DFT results

Compound	Space group	System	Theory	Remark	Result
tetragonal Ni2HfGe2	No. 129	(100) slab, 5.6 Å film	WC	-	E_vac − EF 4.22 eV
Au3Al2	Pnma	(100) surface, 11.9 Å film	BLYP	doubtful: it includes the strain energy of another functional's geometry	surface energy γ 0.77 J m-2
TaWS3Te	P1	neutral W-on-S antisite (site 5 of 6), 24-atom cell, from the pure elements	LDA	doubtful: it includes the strain energy of another functional's geometry	E_form 4.70 eV
LaIrZn	P-6m2	(11-20) surface, 8.6 Å film	LDA	doubtful: it includes the strain energy of another functional's geometry	surface energy γ 1.20 J m-2
Ru5Pt7	Cm	neutral Pt vacancy (site 4 of 7), 36-atom cell	r²SCAN	-	avg. 1NN radial relaxation around the defect (+ outward, − inward) -0.056 Å; maximum host-atom displacement Δr_max 0.128 Å
rhombohedral Hf2TaAlC3	No. 160	neutral v_{Hf} defect (site 2 of 2), 28-atom cell	GGA-PBEsol	-	N(E) within ~0.4 eV of EF 0.427 states/eV per atom
triclinic InClBr2	No. 1	I_{Cl} defect (site 2 of 2), 1 in 8	B1WC	-	theoretical max. energy gap near EF 3.494 eV; theoretical HOMO-LUMO energy gap ΔEHL 3.494 eV
rhombohedral TiSiC2	No. 160	-	r²SCAN	-	formation energy from the elements -0.28 eV per atom